DFT results

| Compound | Symmetry | Functional | Magnetic moment [μB/atom] |
|---|---|---|---|
| Ni₃Tl₂S₂ | No. 186 | DFT (r2SCAN) | 0.00 |
| PdF₄ | No. 65 | r2SCAN+rVV10 | 0.00 |
| KLi₃Eu₂P₃ | No. 187 | DFT (r2SCAN) | 0.00 |
| NaCuNb₂S₄ | No. 156 | r2SCANh | 0.00 |
| KBiHfS₄ | No. 25 | DFT (r2SCAN) | 0.00 |
| CrNpO₆ | No. 84 | DFT-PBEsol | 0.12 |
| MgPt₂Ga | No. 123 | DFT (r2SCAN) | 0.00 |
| CuC₄N₃ | No. 46 | r2SCAN+rVV10 | 0.00 |